| Crystal | Space group | System | Functional | Remark | Result | expt. |
|---|---|---|---|---|---|---|
| MnFe3Al2 | P-3m1, no. 164 | - | SevenNet-l3i5 (machine-learned potential) | - | elastic constant C44 65.28 GPa; Poisson's ratio (Hill average) 0.313; longitudinal speed of sound in a polycrystal 6.446 km/s; transverse speed of sound in a polycrystal 3.364 km/s; elastic Debye temperature 494.4 K | - |
| HgInGa4Se8 | P-42m | - | PET-OMAD-S (machine-learned potential) | - | elastic constant C44 23.00 GPa; Poisson's ratio (Hill average) 0.268; longitudinal speed of sound in a polycrystal 3.306 km/s; transverse speed of sound in a polycrystal 1.862 km/s; elastic Debye temperature 209.8 K | - |
| MnMoP2 | P63/mmc, no. 194 | - | hybrid DFT (HSE06) | doubtful | elastic constant C44 85.19 GPa; Poisson's ratio (Hill average) 0.277; longitudinal speed of sound in a polycrystal 6.222 km/s; transverse speed of sound in a polycrystal 3.456 km/s; elastic Debye temperature 457.3 K | - |
| Cu4Si | I4/m, no. 87 | - | PET-OMat-S (machine-learned potential) | - | elastic constant C44 64.47 GPa; Poisson's ratio (Hill average) 0.366; longitudinal speed of sound in a polycrystal 4.960 km/s; transverse speed of sound in a polycrystal 2.278 km/s; elastic Debye temperature 334.8 K | - |
| Pd4Co4Si3Ge | I4mm, no. 107 | in the Pd4Pt4Si3Ge lattice | DFT-PBEsol | - | elastic constant C44 -24.13 GPa; largest spin moment on one atom 0.188 μB | - |
| Zn7STe6 | R-3m, no. 166 | - | PET-OMAD-S (machine-learned potential) | - | elastic constant C44 35.64 GPa; Poisson's ratio (Hill average) 0.322; longitudinal speed of sound in a polycrystal 3.774 km/s; transverse speed of sound in a polycrystal 1.935 km/s; elastic Debye temperature 231.6 K | - |
| RbK4CuBi2 | R-3m, no. 166 | - | PET-MAD-S 1.6 (machine-learned potential) | - | elastic constant C44 2.17 GPa; Poisson's ratio (Hill average) 0.356 | - |
| Fe2Co2Sn | R-3m, no. 166 | - | DFT-PBEsol | - | elastic constant C44 64.53 GPa; Poisson's ratio (Hill average) 0.330; longitudinal speed of sound in a polycrystal 5.455 km/s; transverse speed of sound in a polycrystal 2.745 km/s; elastic Debye temperature 395.0 K | - |
| MgGe2 | R-3m, no. 166 | - | PET-OMat-S (machine-learned potential) | - | elastic constant C44 24.57 GPa; Poisson's ratio (Hill average) 0.256; longitudinal speed of sound in a polycrystal 4.396 km/s; transverse speed of sound in a polycrystal 2.518 km/s; elastic Debye temperature 300.0 K | - |
| FeIr3 | I4/mmm, no. 139 | - | SevenNet-l3i5 (machine-learned potential) | - | elastic constant C44 163.0 GPa; Poisson's ratio (Hill average) 0.336; longitudinal speed of sound in a polycrystal 4.909 km/s; transverse speed of sound in a polycrystal 2.441 km/s; elastic Debye temperature 340.5 K | - |
| CaPdPO6 | P312, no. 149 | in the BaPdPO6 lattice | DFT (r2SCAN) | - | elastic constant C44 5.42 GPa; Poisson's ratio (Hill average) 0.291 | - |
| CsNa2P | R3m, no. 160 | - | SevenNet-0 (machine-learned potential) | - | elastic constant C44 5.48 GPa; Poisson's ratio (Hill average) 0.221; longitudinal speed of sound in a polycrystal 3.283 km/s; transverse speed of sound in a polycrystal 1.966 km/s; elastic Debye temperature 195.7 K | - |
| Cd2Cu5S7 | R3m, no. 160 | - | PET-OMat-S (machine-learned potential) | - | elastic constant C44 6.39 GPa; Poisson's ratio (Hill average) 0.422; longitudinal speed of sound in a polycrystal 4.305 km/s; transverse speed of sound in a polycrystal 1.579 km/s; elastic Debye temperature 197.5 K | - |
| GdCu2Ge2 | I4/mmm, no. 139 | - | PET-OMat-S (machine-learned potential) | - | elastic constant C44 56.69 GPa; Poisson's ratio (Hill average) 0.272; longitudinal speed of sound in a polycrystal 4.467 km/s; transverse speed of sound in a polycrystal 2.501 km/s; elastic Debye temperature 320.6 K | - |
| CaF2-type CoSi2 | - | - | DFT-PBEsol | - | elastic constant C44 93.59 GPa; Poisson's ratio (Hill average) 0.333; longitudinal speed of sound in a polycrystal 7.576 km/s; transverse speed of sound in a polycrystal 3.792 km/s; elastic Debye temperature 545.8 K | C44 = 84 GPa (single crystal, 298 K, ultrasonic), Debye temperature = 520 K (calorimetric, low-temperature specific heat) |
| Ni2Se3 | R-3, no. 148 | - | PET-OMat-S (machine-learned potential) | - | elastic constant C44 30.00 GPa; Poisson's ratio (Hill average) 0.293; longitudinal speed of sound in a polycrystal 4.114 km/s; transverse speed of sound in a polycrystal 2.225 km/s; elastic Debye temperature 285.3 K | - |
| ZrTaGaC | P3m1, no. 156 | - | MACE-MPA-0 (machine-learned potential) | - | elastic constant C44 95.63 GPa; Poisson's ratio (Hill average) 0.263; longitudinal speed of sound in a polycrystal 5.273 km/s; transverse speed of sound in a polycrystal 2.990 km/s; elastic Debye temperature 395.8 K | - |
| CoAg2Cu | P4/mmm | on the lattice of CoPt2Cu | SevenNet-0 (machine-learned potential) | - | elastic constant C44 45.12 GPa; Poisson's ratio (Hill average) 0.385; longitudinal speed of sound in a polycrystal 4.197 km/s; transverse speed of sound in a polycrystal 1.817 km/s; elastic Debye temperature 254.6 K | - |
| RbCoO2 | P63/mmc, no. 194 | - | PET-OMat-S (machine-learned potential) | - | elastic constant C44 52.18 GPa; Poisson's ratio (Hill average) 0.179; longitudinal speed of sound in a polycrystal 6.077 km/s; transverse speed of sound in a polycrystal 3.801 km/s; elastic Debye temperature 538.0 K | - |
| Zn3Y2O6 | R3m, no. 160 | - | MACE-MPA-0 (machine-learned potential) | - | elastic constant C44 40.83 GPa; Poisson's ratio (Hill average) 0.342; longitudinal speed of sound in a polycrystal 6.008 km/s; transverse speed of sound in a polycrystal 2.942 km/s; elastic Debye temperature 406.1 K | - |
| TaCoAg2Al4 | P4/mmm, no. 123 | - | MACE-MPA-0 (machine-learned potential) | - | elastic constant C44 34.14 GPa; Poisson's ratio (Hill average) 0.364; longitudinal speed of sound in a polycrystal 4.930 km/s; transverse speed of sound in a polycrystal 2.281 km/s; elastic Debye temperature 307.5 K | - |
| TaPt3 | I4/mmm, no. 139 | - | MACE-MPA-0 (machine-learned potential) | - | elastic constant C44 130.2 GPa; Poisson's ratio (Hill average) 0.335; longitudinal speed of sound in a polycrystal 4.622 km/s; transverse speed of sound in a polycrystal 2.301 km/s; elastic Debye temperature 305.9 K | - |
| NaCu2LaAs2 | P-3m1, no. 164 | - | PET-OMAD-S (machine-learned potential) | - | elastic constant C44 25.97 GPa; Poisson's ratio (Hill average) 0.215; longitudinal speed of sound in a polycrystal 3.935 km/s; transverse speed of sound in a polycrystal 2.372 km/s; elastic Debye temperature 287.2 K | - |
| Ni2AuIn | P4/mmm, no. 123 | - | MACE-MPA-0 (machine-learned potential) | - | elastic constant C44 83.24 GPa; Poisson's ratio (Hill average) 0.334; longitudinal speed of sound in a polycrystal 4.123 km/s; transverse speed of sound in a polycrystal 2.057 km/s; elastic Debye temperature 279.3 K | - |